First-principles data

* rhombohedral W2S5 (#166): r2SCAN+rVV10 theoretical density 6.71 g/cm^3, signed distance to the hull of all other phases (positive above) 289 meV/atom, energy of cohesion 5.09 eV atom⁻¹, electronic density of states at the Fermi level N(EF) 0.39 per eV per atom
* rhombohedral MgSn3As2Br2 (#166): r2SCAN+rVV10 theoretical density 5.40 g/cm^3, signed distance to the hull of all other phases (positive above) 45 meV/atom, energy of cohesion 3.31 eV atom⁻¹, electronic density of states at the Fermi level N(EF) 0.21 per eV per atom
* orthorhombic Y2CrNiSi4 (#59): r²SCAN theoretical density 4.93 g/cm^3, signed distance to the hull of all other phases (positive above) 15 meV/atom, energy of cohesion 5.11 eV atom⁻¹, electronic density of states at the Fermi level N(EF) 0.28 per eV per atom
* tetragonal Cr4NiGa3 (#115): r²SCAN theoretical density 7.10 g/cm^3, signed distance to the hull of all other phases (positive above) 103 meV/atom, energy of cohesion 3.47 eV atom⁻¹, electronic density of states at the Fermi level N(EF) 0.56 per eV per atom